Simulation summary

When SbSn2Y3Zr2 (P4/nmm, No. 129) is calculated with DFT-r2SCAN (remark: the magnetic order is undecided), the net magnetization is 0.00 μB/atom. When Al8Nb3Ti (I4/mmm, No. 139) is calculated with DFT-r2SCAN (remark: the magnetic order is undecided), the net magnetization is 0.03 μB/atom. When Ge11O48Sn12Te (P1, No. 1) is calculated with B3LYP, the net magnetization is 0.00 μB/atom. When S12Sn5Tl4 (P-1, No. 2) is calculated with r2SCAN+rVV10, the net magnetization is 0.00 μB/atom. We ran DFT-r2SCAN on Al5Co6Mn (P-3m1, No. 164) (remark: the magnetic order is undecided) and found that its net magnetization is 0.00 μB/atom. We ran r2SCAN+rVV10 on NbS2Sb (P-6m2, No. 187) and found that its net magnetization is 0.00 μB/atom. We ran r2SCAN+rVV10 on Al2In2LiSb3Te2 (I-4m2, No. 119) and found that its net magnetization is 0.00 μB/atom. We ran r2SCAN+rVV10 on C3Nb4Sn2 (P-3m1, No. 164) and found that its net magnetization is 0.00 μB/atom. When Ti4W5Re3Au3 (I4mm) is calculated with DFT-r2SCAN, the net magnetization is 0.00 μB/atom. When Cu5Sc3 (P4/mmm, No. 123) is calculated with DFT-PBEsol, the net magnetization is 0.00 μB/atom. When GaAl3Sb2As2 (P-4m2) is calculated with r2SCAN+rVV10, the net magnetization is 0.00 μB/atom. When N15V14 (P-6m2, No. 187) is calculated with DFT-PBEsol, the net magnetization is 0.00 μB/atom. We ran r2SCAN+rVV10 on CsRbHf4Zr4N10 (Pmc21) and found that its net magnetization is 0.00 μB/atom. When orthorhombic BiSbSe3 (Pnma) is calculated with optB86b-vdW, the net magnetization is 0.00 μB/atom. We ran DFT-r2SCAN on BIrMo (Pnma, No. 62) and found that its net magnetization is 0.00 μB/atom. When B8Hg4Sc2Zr3 (R-3m, No. 166) is calculated with DFT-r2SCAN, the net magnetization is 0.00 μB/atom. When BiNaSe2 (C2/c, No. 15) is calculated with r2SCAN+rVV10, the net magnetization is 0.00 μB/atom. We ran r2SCAN+U on AlTi3O8 (P2/m) (remark: the magnetic order is undecided) and found that its net magnetization is 0.04 μB/atom. When Sb4Te3Se6 (P-3m1) is calculated with r2SCAN+rVV10, the net magnetization is 0.00 μB/atom. When BiNaNiO6Te (R3, No. 146) is calculated with DFT-HSE06, the net magnetization is 0.00 μB/atom. When NNi2Ta3W (I41/amd, No. 141) is calculated with DFT-r2SCAN, the net magnetization is 0.00 μB/atom. When Rb2(NO2)Br (Pbca) is calculated with HSE06+D3, the net magnetization is 0.00 μB/atom. We ran DFT-r2SCAN on Co4GaNi5 (Cmmm, No. 65) and found that its net magnetization is 1.00 μB/atom. We ran DFT-r2SCAN on ScTi9N9 (P-1) and found that its net magnetization is 0.00 μB/atom.